TaAu6Sb (P4/mmm)
functional: HSE12s
remark: without LO-TO splitting
ω_max(Γ): 138 1/cm

monoclinic ordered Bi2Te2Se0.5S0.5 (P2/m), -2.25% strain along the [010] axis, no transverse cell relaxation
functional: GW (G0W0 from r2SCAN)
computed electronic band gap: 0.70 eV

monoclinic CaTiAs2O8 (C2/m)
functional: hybrid DFT (HSE06)
E_form: -2.17 eV per atom

orthorhombic ordered Y3RhAl2.5Ga0.5Ge2 (Amm2)
functional: SevenNet-l3i5 (machine-learned potential)
E_form: -0.90 eV per atom

beta-SnSe (Cmcm), +1.5% biaxial strain in the (001) plane
functional: r2SCAN+rVV10
strain-induced change in total energy: 2.398 meV per atom
avg. in-plane stress (+ = tension): 0.934 GPa

tetragonal Ti5Cu3 (P4/mmm)
functional: hybrid DFT (HSE06)
computed electronic band gap: 0.00 eV

triclinic SnC2N2Se2 (P-1)
functional: rev-vdW-DF2
computed electronic band gap: 2.10 eV

Cd2Hg5S7 (R3m)
functional: DFT-PBEsol
volume per atom: 25.3 A^3/atom